CSe2 (Cmce), at 2 GPa by HSE06+D3 -> enthalpy relative to the P42/mnm phase -29.40 meV per atom